Calculated properties

When a surface Si atom (bonded to 4 Si, and to Hf of the adsorbate; 1.6 Å below the adsorbate-free surface's top heavy atom) beside reacted HfCl4 (split into Cl2Hf (on Si) and 2 × Cl (on Si)) on clean Si(100)-p(2×2) with buckled dimers (coverage = 0.85/nm2) is calculated with r2SCAN+rVV10 (remark: other products may be lower), the shortest bond length Si-Si is 2.32 Å, the longest bond length Si-Si is 2.43 Å and the bond length Si-Hf (to the adsorbate) is 2.97 Å.